We ran DFT (PBEsol) on PtSn4 in Ccce, #68 and found that its enthalpy of formation is -0.33 eV atom⁻¹.